Simulation summary

hybrid DFT (HSE06) gives an Au-for-Al substitution in zincblende AlP a nearest-neighbour Au–P distance, charge state +1 of 2.39 angstrom, an off-center distance of the Au dopant, charge state +1 of 0.14 angstrom, a nearest-neighbour Au–P distance, charge state -1 of 2.41 angstrom, an off-center distance of the Au dopant, charge state -1 of 0.09 angstrom, a nearest-neighbour Au–P distance, charge state -2 of 2.39 angstrom and an off-center distance of the Au dopant, charge state -2 of 0.09 angstrom.
hybrid DFT (HSE06) gives an Au-for-Ga substitution in cubic ordered Ga<sub>0.75</sub>Al<sub>0.25</sub>P in P-43m (an ordered alloy) a nearest-neighbour Au–P distance, charge state -2 of 2.41 angstrom and an off-center distance of the Au dopant, charge state -2 of 0.01 angstrom.